Computed values

[r2SCAN meta-GGA] zirconium titanium nitride ZrTi₄N [C2/c], Nb at infinite dilution: enthalpy of solution of Nb = 0.13 eV, ΔH_sol(Nb) at saturation = 0.13 eV, Nb-induced volume change per dopant atom = -4.5 Å3
[r2SCAN meta-GGA] Ag2Te2S [C2/m], (001) surface: H₂O adsorption energy ΔE_ads in the molecular state from r2SCAN = -0.26 eV
[r²SCAN+rVV10] intermetallic SrAl₄ [I4/mmm]: formation energy = -0.26 eV atom⁻¹
[the study of a defect (r²SCAN, against HSE06's band edges)] ordered Hf₀.₈₇₅Ti₀.₁₂₅O₂ [P-1], Al-on-Hf substitution (Al_Hf): mid-gap defect formation energy in the most favourable chemical-potential limit = 1.56 eV
[r²SCAN+rVV10] Bi₃TeSe₆ [P2₁/m]: volumetric mass density = 6.72 g/cm^3, decomposition energy ΔEd (compound minus competing phases) = 69 meV/atom, cohesive energy = 2.90 eV atom⁻¹, D(EF) = 0.05 per eV per atom
[r²SCAN+rVV10] thorium ruthenium silicide ThRu₃Si₂ [P6/mmm], (21-31) facet: work function Φ = 4.39 eV
[r²SCAN+rVV10 with independent particles and HSE06's gap] lithium magnesium gallium fluoride LiMgGaF₆ [P4₂nm], gap: HSE06, wavelength: 589, thickness: 500: difference in optical absorption threshold between polarizations = 0.42 eV, linear absorption coefficient at a wavelength of 589 nm = 0.00 per μm, photovoltaic efficiency limit for an absorber thickness of 500 nm = 0.0 %, independent-particle electronic dielectric constant = 2.01, V-number = 118.7
[r²SCAN+rVV10] palladium selenide Pd₂Se [Pnma], (1 0 0) facet: surface energy σ = 0.83 J/m2
[r²SCAN+rVV10] strontium vanadium oxide SrV₂O₅ [Pmmn]: bulk modulus = 70 GPa
[r2SCAN meta-GGA] Sr₄BiV₆WO₂₂ [P1] (remark: the magnetic order is undecided): largest site-resolved magnetic moment = 0.67 μB, Js = 0.07 T, E(lowest non-FM order) − E(FM) = 0.0 meV per magnetic atom
[r2SCAN meta-GGA] thallium gold selenide Tl₄Au₆Se₅ [P31m], neutral Se vacancy (V_Se): vacancy-induced change in total magnetic moment = 0.00 μB
[r2SCAN meta-GGA] Zr₂GeN [P6₃/mmc], neutral Ge vacancy (V_Ge): vacancy-induced change in total magnetic moment = 0.00 μB